DFT results

compound  symmetry  case  theory  remark  result  experiment
KNaTaNbO6  Pmmm  Sn substituting for Nb, 1 in 4  PBEsol  -  ΔE_sub 5.7 eV  -
beta-Sn₃N₄  -  (0001) facet, 5.2 Å slab  PBEsol  -  surface energy γ 1.7 J/m2  -
BiSbSe₃  R3m, no. 160  atomically thin sheet, number of layers: 3  r²SCAN  doubtful  electron affinity 4.9 eV  -
chalcopyrite MgSiN₂  -  -  PBEsol  -  calculated VBM–CBM gap 3.3 eV  MgSiN2 (Pna21): band gap = 5.6 eV (X-ray emission and absorption)